First-principles data

[transition-state theory on HSE06-D3(BJ)//r²SCAN+rVV10] bare Si(001)(2×1) in a four-dimer periodic model, reaction SiH2Cl2(g) → SiHCl2* + H* (dissociative adsorption) at the two atoms of one dimer (bare Si and bare Si), surface cell area 1.18 nm² (remark: r2SCAN+rVV10 missed its lab check on barriers; a barrierless path may exist): log₁₀ of the rate of crossing the barrier from the gas, per free site, in s⁻¹, at p = 1 Torr and T = 400 °C = 2.9, log₁₀ of the rate of crossing the barrier from the gas, per free site, in s⁻¹, at p = 1 Torr and T = 600 °C = 2.7, log₁₀ of the rate of crossing the barrier from the gas, per free site, in s⁻¹, at p = 1 Torr and T = 800 °C = 2.6, log₁₀ of the rate of crossing the barrier from the gas, per free site, in s⁻¹, at p = 1 Torr and T = 1000 °C = 2.5, log k (base 10, s⁻¹) referenced to the adsorbed state, T = 400 °C = 10.1, log k (base 10, s⁻¹) referenced to the adsorbed state, T = 600 °C = 10.6
[transition-state theory on rev-vdW-DF2//r²SCAN+rVV10] hydroxylated α-cristobalite SiO2(101) with 4.9 single silanols per nm², etch step (*O)2SiF2 + HF(g) → (*O)SiF3 + *OH (HF breaking the Si-O back bond, with a neighbouring group of the surface as the proton's relay; once the site has reacted with 1 HF), surface unit cell of 1.63 nm² (remark: r2SCAN+rVV10 missed its lab check on barriers): log10 of the rate per vacant site in s⁻¹ for barrier crossing from the gas phase, 1 Torr and 25 °C = -17.2, log10 of the rate per vacant site in s⁻¹ for barrier crossing from the gas phase, 1 Torr and 250 °C = -9.4, log10 of the rate per vacant site in s⁻¹ for barrier crossing from the gas phase, 1 Torr and 600 °C = -5.3, common logarithm of the elementary-step rate constant in s⁻¹ at 25 °C, referenced to the adsorbed state = -15.1, common logarithm of the elementary-step rate constant in s⁻¹ at 250 °C, referenced to the adsorbed state = -3.8, common logarithm of the elementary-step rate constant in s⁻¹ at 600 °C, referenced to the adsorbed state = 2.2